Simulation summary

SnSb4 (space group R-3m) by r2SCAN+rVV10 → a-axis plasma frequency 9.69 eV, ħω_p,b 9.69 eV, Drude plasma frequency for E ∥ c 9.62 eV, largest principal value of the plasma frequency tensor 9.69 eV
In4Sn (space group R-3m) by r2SCAN+rVV10 → a-axis plasma frequency 9.67 eV, ħω_p,b 9.67 eV, Drude plasma frequency for E ∥ c 9.34 eV, largest principal value of the plasma frequency tensor 9.67 eV